crystal	case	theory	remark	result
amorphous Ga2O3	Fe on Ga's site, mean over sites	HSE06	this method failed its lab check; a learned potential made the glass	effective correlation energy U (charge 0) 2.36 eV
melt-quenched amorphous Fe70B30	-	r2SCAN	a learned potential made the glass; this method failed its lab check	vibrational thermal conductivity at 300 K 0.87 W/(m K)
glassy 53.2Al2O3·38.7HfO2·8.1Y2O3	-	r2SCAN+rVV10	a learned potential made the glass	Cahill-Pohl minimum thermal conductivity at 300 K 1.1 W/(m K); Cahill-Pohl minimum thermal conductivity at high temperature 1.3 W/(m K); longitudinal speed of sound 5.82 km/s; transverse speed of sound 3.22 km/s
amorphous As7S69Se24	-	r2SCAN+rVV10	a learned potential made the glass	electronic dielectric constant 5.16; static dielectric constant 5.71